Computed values

formula	space group	system	method	remark	result
tetragonal InAlSb2	I-42d, no. 122	-	DD-r²SCANH with spin-orbit coupling	-	calculated band gap 1.2 eV
rhombohedral BeB2N2	R-3m, no. 166	-	r²SCAN+rVV10	-	density 3.20 g/cm³; cohesive energy 5.89 eV/atom
rhombohedral NaPb12MoS14	R-3, no. 148	(2-1-13) surface plane	r²SCAN+rVV10	-	surface energy 0.5 J/m²
Ti2CBi	R-3m	-	r²SCAN+rVV10	the magnetic order is undecided	largest atomic moment 0.10 μB; magnetisation 0.05 T; size of the spin polarisation at Fermi level 15 %; lead of parallel spins over the best other order 1 meV per magnetic atom